## hafnium(IV) oxide (Pca2<sub>1</sub>), zirconium–tantalum defect pair (Zr<sub>Hf</sub>–Ta<sub>Hf</sub>), charge -1, spin 1, about C1 symmetry, nucleus: O with 2 Hf at 2.11 to 2.15 Å, 1 Ta at 2.18 Å and 1 Zr at 2.24 Å, 2.18 Å from the atom with the most spin
HSE06 hybrid DFT results
remark: the electron may be partly the host's own
principal component of A(¹⁷O) with the smallest absolute value: 0.41 MHz
intermediate-magnitude principal value of the ¹⁷O hyperfine tensor: -4.12 MHz
¹⁷O A-tensor eigenvalue of largest magnitude: 5.01 MHz
core-polarization contribution to the ¹⁷O isotropic hyperfine coupling constant: 1.62 MHz